Task: estimate the SevenNet-l3i5+D3(BJ) (machine-learned potential) result for COSe [R3m].
Answer: volume per atom 27 Å3/atom

Q: What does hybrid DFT (HSE06) give for tetragonal Bi₃Li₄SbSr₄ [I4mm] (-0.75% uniaxial deformation along [100])?
A: The computed minimum direct energy gap is 1.192 eV, the mh* (harmonic average over directions) is 0.212 m₀, the E(ε) − E(0) is 0.310 meV/atom and the uniaxial stress (+ tensile, − compressive) is -0.463 GPa.

Q: What does DFT (r2SCAN) give for orthorhombic Ag₅Pd₅Sn₂ [Pmmm] (ordered, space group Pmmm, 67% unlike pairs)?
A: The electronic density of states near the Fermi level (within about 0.4 eV) is 0.305 states/eV per atom.

Q: What does vdW-DF-C09 give for tetragonal C₂Ge₃ [I4̄m2]?
A: The computed bandgap is 0.0 eV.

Task: estimate the optB88-vdW result for orthorhombic ordered Sr₀.₅Ca₀.₅RhIn₄ [Pmm2] (remark: doubtful: it includes the strain energy of another functional's geometry).
Answer: enthalpy of formation -0.4 eV/atom

Task: estimate the DFT-PBEsol result for orthorhombic SbSc₂Se [Pmmn].
Answer: Debye temperature derived from elastic moduli 344.9 K

Q: What does DFT (r2SCAN) give for tetragonal AlKSe₂ [I4/mcm]?
A: The volume per atom is 26 Å3/atom.

Task: estimate the DFT (LDA) result for tetragonal HgPbSe₂ [I4̄2d] (in the CdHgSe₂ lattice).
Answer: computed minimum direct energy gap 1.053 eV

Task: estimate the HSE12s result for monoclinic C₁₀O₁₀Re₂ [C2/c].
Answer: computed bandgap 3.8 eV

Task: estimate the HSEsol result for tetragonal ordered RbO₄I₀.₅Br₀.₅ [I4̄m2] (at p = 2.5 GPa).
Answer: computed bandgap 4.6 eV

Task: estimate the EAM (force field) result for Pt5Pd3 [R-3m].
Answer: polycrystalline shear modulus in the Voigt-Reuss-Hill approximation 65.14 GPa, isotropic Young's modulus in the Voigt–Reuss–Hill (VRH) scheme 181.3 GPa, C11 382.4 GPa, C12 237.9 GPa, C13 221.9 GPa and C33 377.7 GPa

Task: estimate the PET-OMat-S (machine-learned potential) result for TaNi6Ge [P4/mmm].
Answer: wavenumber of the lowest-lying optical phonon at the Brillouin zone centre (negative if imaginary) 121.1 cm^-1